According to DFT (r2SCAN), a Pb_{In} center in In2S2Se (C2/c, monoclinic) (1 in 12) has a unit-cell parameter a of 11.71 angstrom, a lattice parameter b of 6.738 angstrom, a c lattice constant of 7.291 angstrom, an average of the 6 shortest interatomic distances from the doping site of 2.829 angstrom and a per-atom volume change ΔV/V0 of 1.810 %.

According to DFT (r2SCAN), BaAgAlGe2 (barium silver aluminum germanide) (I-4m2, tetragonal) has a unit-cell parameter a of 4.561 angstrom, a c lattice constant of 10.88 angstrom, a ρ_calc of 6.123 g/cm³, an average nearest-neighbor distance ⟨dNN⟩ of 2.814 angstrom and an average nearest-neighbor distance around Al (CN = 4) of 2.684 angstrom.